Task: estimate the PBEsol on rescaled r²SCAN geometries result for the Mo-O pair (Mo on Ru's site and interstitial O) in Ru (P63/mmc) (96-site supercell, 1.92 Å apart, sharing no host neighbours, O beside 3 Ru) (remark: not checked against measurements).
Answer: E_b (positive if bound) 0.483 eV

Task: estimate the r2SCAN result for the Ag-P pair (Ag on Cu's site and P on Cu's site) in Cu (Fm-3m) (108-site supercell, 2.68 Å apart, on lattice sites 2.53 Å apart, sharing 4 host neighbours) (remark: this method missed its lab check on indium's pairs in Cu and Ag).
Answer: E_b (positive if bound) -0.074 eV